Simulation summary

When a surface O atom (bonded to 2 Si; 2.9 Å below the surface's top heavy atom; one of 8 alike) of α-cristobalite SiO2(101) slab with single (Q3) silanols at a coverage of 4.9 nm⁻² is calculated with PBEsol ΔSCF on r2SCAN+rVV10 geometries (remark: its lab check passed, but had no case like this), the O 1s photoelectron peak position on a vacuum-referenced binding-energy scale calibrated with one experimental line is 537.95 eV.